La<sub>2</sub>Cu<sub>2</sub>Ag [P4/mbm, No. 127], neutral Cu monovacancy, Cu-rich / r2SCAN meta-GGA / E<sub>f</sub>: 0.32 eV
Ag3BiSe3 [R3c], neutral Ag vacancy, Ag-rich / r²SCAN+rVV10 / E<sub>f</sub>: 0.02 eV
Dy<sub>2</sub>InTe [Cmcm, No. 63], neutral Te monovacancy, Te-rich / r²SCAN+rVV10 / E<sub>f</sub>: 4.40 eV
Sc<sub>4</sub>Ge<sub>3</sub> [I-43d, No. 220], neutral Sc monovacancy, Sc-rich / r2SCAN meta-GGA / E<sub>f</sub>: 3.39 eV
LiDyO2 [Pnma], neutral O vacancy, O-rich / r2SCAN meta-GGA / E<sub>f</sub>: 7.17 eV
Bi2Al4O9 [Pbam], neutral O vacancy, O-rich / r2SCAN meta-GGA / E<sub>f</sub>: 5.02 eV
Ho<sub>2</sub>HfPt<sub>9</sub> [P4/mmm, No. 123], neutral Hf monovacancy, Hf-rich / r2SCAN meta-GGA / E<sub>f</sub>: 5.86 eV
CaAl<sub>2</sub>Si<sub>6</sub>O<sub>16</sub> [P1, No. 1], neutral O monovacancy, O-rich / r2SCAN meta-GGA / E<sub>f</sub>: 5.50 eV